Relaxed structures from a DFT study of PtAl2 (Fm-3m); fluorite-type structure, in uniaxial strain normal to (111)

They can include metastable forms, forms that only their symmetry keeps from distorting, and reference structures, such as a clean host or a free molecule. Many lattices were held, and may come from another functional.

The crystal (PtAl2), relaxed in r2SCAN with its uniaxial tensile strain held at 1.2% and no other strain:
{"group": "R-3m", "cell": {"a": 4.171, "c": 10.34}, "sites": [["Al", "6c", 0, 0, 0.2489], ["Pt", "3a", 0, 0, 0]]}

The crystal (PtAl2), relaxed in r2SCAN with its uniaxial tensile strain held at 3% and no other strain:
{"group": "R-3m", "cell": {"a": 4.171, "c": 10.524}, "sites": [["Al", "6c", 0, 0, 0.2473], ["Pt", "3a", 0, 0, 0]]}

The crystal (PtAl2), relaxed in r2SCAN with its uniaxial tensile strain held at 6% and no other strain:
{"group": "R-3m", "cell": {"a": 4.171, "c": 10.83}, "sites": [["Al", "6c", 0, 0, 0.2452], ["Pt", "3a", 0, 0, 0]]}

The crystal (PtAl2), relaxed in r2SCAN with its uniaxial tensile strain held at 9% and no other strain:
{"group": "R-3m", "cell": {"a": 4.171, "c": 11.137}, "sites": [["Al", "6c", 0, 0, 0.2437], ["Pt", "3a", 0, 0, 0]]}

The crystal (PtAl2), relaxed in r2SCAN with its uniaxial tensile strain held at 12% and no other strain:
{"group": "R-3m", "cell": {"a": 4.171, "c": 11.443}, "sites": [["Al", "6c", 0, 0, 0.2426], ["Pt", "3a", 0, 0, 0]]}

The crystal (PtAl2), relaxed in r2SCAN with its uniaxial tensile strain held at 15% and no other strain:
{"group": "R-3m", "cell": {"a": 4.171, "c": 11.75}, "sites": [["Al", "6c", 0, 0, 0.2422], ["Pt", "3a", 0, 0, 0]]}

The crystal (PtAl2), relaxed in r2SCAN with its uniaxial tensile strain held at 18% and no other strain:
{"group": "R-3m", "cell": {"a": 4.171, "c": 12.056}, "sites": [["Al", "6c", 0, 0, 0.2429], ["Pt", "3a", 0, 0, 0]]}

The crystal (PtAl2), relaxed in r2SCAN with its uniaxial tensile strain held at 24% and no other strain:
{"group": "R-3m", "cell": {"a": 4.171, "c": 12.669}, "sites": [["Al", "6c", 0, 0, 0.2476], ["Pt", "3a", 0, 0, 0]]}

The crystal (PtAl2), relaxed in r2SCAN with its uniaxial tensile strain held at 21% and no other strain:
{"group": "R-3m", "cell": {"a": 4.171, "c": 12.363}, "sites": [["Al", "6c", 0, 0, 0.2448], ["Pt", "3a", 0, 0, 0]]}

The crystal (PtAl2), relaxed in PBEsol with its uniaxial tensile strain held at 1.2% and no other strain:
{"group": "R-3m", "cell": {"a": 4.169, "c": 10.335}, "sites": [["Al", "6c", 0, 0, 0.2488], ["Pt", "3a", 0, 0, 0]]}

The crystal (PtAl2), relaxed in PBEsol with its uniaxial tensile strain held at 3% and no other strain:
{"group": "R-3m", "cell": {"a": 4.169, "c": 10.519}, "sites": [["Al", "6c", 0, 0, 0.2473], ["Pt", "3a", 0, 0, 0]]}

The crystal (PtAl2), relaxed in PBEsol with its uniaxial tensile strain held at 6% and no other strain:
{"group": "R-3m", "cell": {"a": 4.169, "c": 10.825}, "sites": [["Al", "6c", 0, 0, 0.2451], ["Pt", "3a", 0, 0, 0]]}

The crystal (PtAl2), relaxed in PBEsol with its uniaxial tensile strain held at 9% and no other strain:
{"group": "R-3m", "cell": {"a": 4.169, "c": 11.132}, "sites": [["Al", "6c", 0, 0, 0.2437], ["Pt", "3a", 0, 0, 0]]}

The crystal (PtAl2), relaxed in PBEsol with its uniaxial tensile strain held at 12% and no other strain:
{"group": "R-3m", "cell": {"a": 4.169, "c": 11.438}, "sites": [["Al", "6c", 0, 0, 0.2427], ["Pt", "3a", 0, 0, 0]]}

The crystal (PtAl2), relaxed in PBEsol with its uniaxial tensile strain held at 15% and no other strain:
{"group": "R-3m", "cell": {"a": 4.169, "c": 11.744}, "sites": [["Al", "6c", 0, 0, 0.2423], ["Pt", "3a", 0, 0, 0]]}

The crystal (PtAl2), relaxed in PBEsol with its uniaxial tensile strain held at 18% and no other strain:
{"group": "R-3m", "cell": {"a": 4.169, "c": 12.051}, "sites": [["Al", "6c", 0, 0, 0.2431], ["Pt", "3a", 0, 0, 0]]}

The crystal (PtAl2), relaxed in PBEsol with its uniaxial tensile strain held at 24% and no other strain:
{"group": "R-3m", "cell": {"a": 4.169, "c": 12.663}, "sites": [["Al", "6c", 0, 0, 0.2475], ["Pt", "3a", 0, 0, 0]]}

The crystal (PtAl2), relaxed in PBEsol with its uniaxial tensile strain held at 22.5% and no other strain:
{"group": "R-3m", "cell": {"a": 4.169, "c": 12.51}, "sites": [["Al", "6c", 0, 0, 0.2461], ["Pt", "3a", 0, 0, 0]]}

The crystal (PtAl2), relaxed in PBEsol with its uniaxial tensile strain held at 21% and no other strain:
{"group": "R-3m", "cell": {"a": 4.169, "c": 12.357}, "sites": [["Al", "6c", 0, 0, 0.2449], ["Pt", "3a", 0, 0, 0]]}

The crystal (PtAl2), relaxed in RPBE with its uniaxial tensile strain held at 1.2% and no other strain:
{"group": "R-3m", "cell": {"a": 4.226, "c": 10.477}, "sites": [["Al", "6c", 0, 0, 0.2488], ["Pt", "3a", 0, 0, 0]]}

The crystal (PtAl2), relaxed in RPBE with its uniaxial tensile strain held at 3% and no other strain:
{"group": "R-3m", "cell": {"a": 4.226, "c": 10.663}, "sites": [["Al", "6c", 0, 0, 0.2472], ["Pt", "3a", 0, 0, 0]]}

The crystal (PtAl2), relaxed in RPBE with its uniaxial tensile strain held at 6% and no other strain:
{"group": "R-3m", "cell": {"a": 4.226, "c": 10.974}, "sites": [["Al", "6c", 0, 0, 0.2451], ["Pt", "3a", 0, 0, 0]]}

The crystal (PtAl2), relaxed in RPBE with its uniaxial tensile strain held at 9% and no other strain:
{"group": "R-3m", "cell": {"a": 4.226, "c": 11.284}, "sites": [["Al", "6c", 0, 0, 0.2436], ["Pt", "3a", 0, 0, 0]]}

The crystal (PtAl2), relaxed in RPBE with its uniaxial tensile strain held at 12% and no other strain:
{"group": "R-3m", "cell": {"a": 4.226, "c": 11.595}, "sites": [["Al", "6c", 0, 0, 0.2426], ["Pt", "3a", 0, 0, 0]]}

The crystal (PtAl2), relaxed in RPBE with its uniaxial tensile strain held at 15% and no other strain:
{"group": "R-3m", "cell": {"a": 4.226, "c": 11.905}, "sites": [["Al", "6c", 0, 0, 0.2422], ["Pt", "3a", 0, 0, 0]]}

The crystal (PtAl2), relaxed in RPBE with its uniaxial tensile strain held at 18% and no other strain:
{"group": "R-3m", "cell": {"a": 4.226, "c": 12.216}, "sites": [["Al", "6c", 0, 0, 0.2431], ["Pt", "3a", 0, 0, 0]]}

The crystal (PtAl2), relaxed in RPBE with its uniaxial tensile strain held at 21% and no other strain:
{"group": "R-3m", "cell": {"a": 4.226, "c": 12.527}, "sites": [["Al", "6c", 0, 0, 0.245], ["Pt", "3a", 0, 0, 0]]}

The crystal (PtAl2), relaxed in RPBE with its uniaxial tensile strain held at 24% and no other strain:
{"group": "R-3m", "cell": {"a": 4.226, "c": 12.837}, "sites": [["Al", "6c", 0, 0, 0.2483], ["Pt", "3a", 0, 0, 0]]}

The crystal (PtAl2), relaxed in RPBE with its uniaxial tensile strain held at 22.5% and no other strain:
{"group": "R-3m", "cell": {"a": 4.226, "c": 12.682}, "sites": [["Al", "6c", 0, 0, 0.2466], ["Pt", "3a", 0, 0, 0]]}

The crystal (PtAl2), relaxed in RPBE with its uniaxial tensile strain held at 19.76% and no other strain:
{"group": "R-3m", "cell": {"a": 4.226, "c": 12.398}, "sites": [["Al", "6c", 0, 0, 0.2442], ["Pt", "3a", 0, 0, 0]]}
